Computed values

Compound & Symmetry & Case & Theory & Remark & Electron affinity [eV] \\
\hline
SnGeSe2 & No. 26 & nanosheet, 1L & GGA-PBE & doubtful & 3.31 \\
(010) AlB3N3P surface & No. 8 & thickness t = 4.2 Å & GGA-PBEsol & - & 4.66 \\
(001) rutile manganese difluoride surface & No. 136 & thickness t = 5.0 Å & GGA-PBEsol & not the ground state & 2.94 \\
(11-20) In2GaN2As surface & No. 156 & thickness t = 7.2 Å & PBE+D3(BJ) & - & 4.34 \\